1. thermal ALD of Mo on Mo(321) using CpMo(CO)2(η3-C3H5) followed by O2, doses: 10 Pa for 2 s then 100 Pa for 10 s, with 5 s purges: a mean-field microkinetic model on r2SCAN+rVV10//rev-vdW-DF2 (worse than guessing on published processes) (remark: this model missed its lab check; every site acts as a step edge in the model; the precursor already loosens a ligand as it lands; the model has no sink for the precursor's carbon, so any that stays limits growth; saturation is unsure, as dense layers rebuild the surface; self-limited growth, with solid MoO2 favoured) net GPC (Mo, 200 °C) 2.8 atoms/nm², net GPC (Mo, 300 °C) 2.3 atoms/nm²